Computed values

Calculations on the (010) surface of Ge3O4 (Pbam, #55) (Ge-terminated, with O and O beneath) with DFT-r2SCAN yield a tensile surface stress averaged over directions of -0.3 N/m.